First-principles data

Within HSE06+D3, monoclinic InS₃Si (#12) is found to have a calculated band-gap energy of 2.42 eV. rhombohedral NbNiSe₆Ta (#160) was studied in r2SCAN+rVV10, where its atomic volume equals 21.2 A^3/atom. The (11-21) surface of DyNiZn (P-62m) was studied in RPBE, where its RPBE-calculated carbon adsorption energy ΔE_C* equals 2.43 eV. Within HSE, scheelite-type sodium pertechnetate is found to have a calculated band-gap energy of 4.21 eV. Within DD-r2SCANH with spin-orbit coupling, orthorhombic HAsO₂ (metaarsenous acid) (#45) is found to have a DD-r2SCANH minimum direct gap minus fundamental gap of 0.04 eV. tetragonal BaScSi (#129) was studied in r2SCAN+rVV10, where its max. atomic moment equals 0.30 μB, its J_s equals 0.10 T, its spin polarization ratio at the Fermi energy (absolute value) equals 14 % and its energy change from FM to the most stable non-FM ordering equals 15 meV per magnetic atom. Within GGA-PBE, orthorhombic F₄KO₂Tl₃ (#26) is found to have an enthalpy of formation of -1.58 eV/atom. Within r2SCAN+rVV10, trigonal ordered In₀.₅Ga₀.₅BO₃ (#149) is found to have an enthalpy of formation of -2.30 eV/atom. orthorhombic GePrPtSi₂ (#44) was studied in r²SCAN, where its atomic volume equals 18.7 A^3/atom. Within r²SCAN, the (110) surface plane of orthorhombic AgAuPd (#44) is found to have a surface energy σ of 1.08 J/m². The (331) surface plane of CaF2-type nickel disilicide (without spin polarization) was studied in GGA-PBE, where its surface energy σ equals 1.12 J/m². Y5Pd2Bi (I4/mcm) was studied in r²SCAN, where its magnetic moment per atom equals 0.00 μ_B/atom. tetragonal CuI (copper(I) iodide) (#129) was studied in r2SCAN+D4, where its magnetic moment per atom equals 0.00 μ_B/atom. Within r2SCAN+rVV10, orthorhombic CdCsLaS₃ (#63) is found to have an enthalpy of formation of -1.72 eV/atom. Within r2SCAN+D4, orthorhombic BClO (#29) is found to have a magnetic moment per atom of 0.00 μ_B/atom. trigonal Na₂P₂Zr (#164) was studied in r²SCAN, where its mass density equals 3.12 g/cc, its formation energy with respect to competing phases equals 122 meV atom⁻¹ and its cohesive energy E_c equals 3.73 eV/atom. Within r2SCAN+rVV10, tetragonal CCoY (#131) is found to have an enthalpy of formation of -0.37 eV/atom. Within r²SCAN, orthorhombic InNi₂Y₃ (#38) is found to have a mass density of 6.12 g/cc, a formation energy with respect to competing phases of 34 meV atom⁻¹, a cohesive energy E_c of 4.46 eV/atom and a DOS(E_F) of 0.55 per eV per atom. monoclinic Br₅InSTi (#10) was studied in HSE, where its calculated direct gap E_g^dir equals 2.70 eV. Within r²SCAN, rhombohedral HfN₂U (#166) is found to have a magnetic moment per atom of 0.53 μ_B/atom. Within VASP (RPBE), the Ru₃Os/Os(0001) surface at 1000 Pa and 50 °C is found to have a lowest exchange energy E_ex with the second layer of 0.21 eV, an activation barrier for the O + H reaction of 1.51 eV, an energy barrier for the OH + H reaction of 1.11 eV and a log10 of the cleaning time in s of 9.63. Within VASP (PBEsol with hybrid band edges), SnS with 25% SnSe, doped with 10^18.4 cm⁻³ Na, grown at 300 °C with anion share 1 (remark: in holes, at the solubility limit) is found to have a log10 of the doping limit per cubic centimeter of 19.64. Within HSE06+D3, Tl2S (P-3m1) is found to have a calculated band-gap energy of 0.00 eV. Experimentally, Tl2S (R-3) has a band gap of 1.2 eV. The (010) surface plane of orthorhombic InBr (indium(I) bromide) (#63) was studied in r2SCAN+rVV10, where its surface energy σ equals 0.20 J/m². The (001) surface of Ce2BiN2 (I4/mmm) was studied in r²SCAN, where its surface energy σ equals 0.86 J/m². Within the learned potential PET-MAD (on structures that it relaxed and DFT didn't), Na2CO3 (C2/m) (ion: Na, by: vacancy) is found to have a Na vacancy migration barrier from a machine-learned potential of 0.51 eV and an activation energy for sodium migration in all three dimensions by the vacancy mechanism, from a machine-learned interatomic potential of 0.62 eV. a Cs₂KScF₆ host containing Cr³⁺ dopant ions and held at 7 GPa was studied in embedded-cluster CASCI(3,5) on r2SCAN orbitals, where its ²E energy equals 1.969 eV, its ⁴T_2 absorption energy equals 1.850 eV, its Stokes shift of the ⁴T_2 state equals 0.328 eV and its emission energy equals 1.522 eV. Within r2SCAN+U, trigonal MnO₆Pb₂ (#149) is found to have an enthalpy of formation of -1.23 eV/atom. Within r2SCAN+rVV10, GdFeBr (P-3m1) is found to have an exfoliation energy of 14.7 meV Å⁻². Pd5TlAs (P4/mmm) was studied in r2SCAN+rVV10, where its magnetic moment per atom equals 0.00 μ_B/atom. Sb dissolved in Cu at 250 °C was studied in our DFT code (LDA), where its solute–vacancy pair binding energy (E_bind) equals 0.597 eV, its jump attempt frequency equals 3.57 THz, its solute diffusion activation energy equals 1.66 eV and its log10 impurity diffusivity [cm^2/s] equals -18.04. tetragonal Cd₂Mo₂Re₆Ti₉ (#139) was studied in r2SCAN+rVV10, where its mass density equals 10.93 g/cc, its cohesive energy E_c equals 5.92 eV/atom and its DOS(E_F) equals 0.75 per eV per atom.